DFT results

Compound, Symmetry, System, Functional, Remark, Result
monoclinic HfO2, P21/c, "interstitial Hf, net spin 0 μB at charge 0 and 1 μB at charge -1", HSE, the host also self-traps holes; such energies were too low in their lab check, "vertical PL energy, valence band hole captured by the defect at q = -1 4.52 eV"
silicon-I, -, "Tc at an interstitial site (Tc(i)), net spin 1 μB at charge 0 and 2 μB at charge -1", HSE, such energies were too low in their lab check, "vertical emission energy for recombination of a conduction band electron with the defect in charge state 0 0.16 eV; vertical photoionization energy for electron emission from charge state -1 0.19 eV; vertical PL energy, valence band hole captured by the defect at q = -1 0.95 eV; vertical valence-band-to-defect transition energy, initial charge 0 0.98 eV"